[r2SCAN+rVV10] tetragonal P42/nmc HfO2 with Lu and Nb substituting 6.25% and 6.25% of the cations, respectively, zero external stress, random alloy modelled by one Hf28Lu2Nb2O64 SQS (remark: not checked against measurements): shortest axis of the pseudocubic unit cell = 5.058 Å, b_pc (a_pc ≤ b_pc ≤ c_pc) = 5.069 Å, longest pseudocubic lattice constant = 5.182 Å
[rev-vdW-DF2//r2SCAN+rVV10] Ge(100)-(2×1) passivated with one Cl per dimer atom (two per dimer), etch step (*Ge)GeCl3 + Cl2(g) → *GeCl + GeCl4(g) (Cl2 breaking the last Ge-Ge back bond; once the site has reacted with 2 Cl2), 1.28 nm² slab cell (remark: not checked against measurements; includes the strain of a crowded layer): overall reaction energy, separated reactants to separated products = -2.78 eV